Simulation summary

Within r²SCAN, the Hf-Zn-In compound HfZnIn2 [P4/mmm] is found to have a V_zz(Hf) of 1.47 ×10²¹ V/m², a (V_xx − V_yy)/V_zz at the Hf site of 0.00, a magnitude of C_Q(Hf) of 119 MHz, a highest Hf NQR frequency of 25.6 MHz, a V_zz(Zn) of 4.83 ×10²¹ V/m² and a (V_xx − V_yy)/V_zz at the Zn site of 0.00. CsRbFe2Cl8 [C2/m] was studied in HSE06, where its magnitude of the largest Fe magnetic moment within atomic spheres equals 3.94 Bohr magnetons and its magnitude of the largest Cl magnetic moment within atomic spheres equals 0.14 Bohr magnetons. Within HSE06, ReWScBa4O12 [R3m] is found to have a computed band gap E_g of 3.26 eV. AuTe2Se [C2/m] was studied in r2SCAN+rVV10, where its product of resistivity and electron mean free path along the least favourable axis equals 15.2 ×10⁻¹⁶ Ω m². the Ti-Ta-Fe-Al compound TiTa2Fe8Al [P3m1] was studied in r²SCAN, where its number of 3p electrons per aluminum atom in filled states equals 2.6 and its occupied Al 3p band center relative to the Fermi level equals -3.73 eV. the V-Mo-Ru compound VMoRu [P4/nmm] was studied in r²SCAN, where its product of resistivity and electron mean free path along the least favourable axis equals 13.0 ×10⁻¹⁶ Ω m². the potassium chromium tungsten oxide K3CrW2O9 [P-3m1] was studied in HSE06, where its computed smallest direct band-gap energy E_g,dir equals 3.39 eV and its computed E_g^SOC equals 3.09 eV. Within r2SCAN+U, BaSrCuO3 [C2/m] is found to have a magnitude of C_Q(Sr) of 8.12 MHz, a highest Sr NQR frequency of 1.34 MHz, a V_zz(Cu) of 2.12 ×10²¹ V/m², a (V_xx − V_yy)/V_zz at the Cu site of 0.70, a magnitude of C_Q(Cu) of 11.3 MHz and a highest Cu NQR frequency of 6.09 MHz.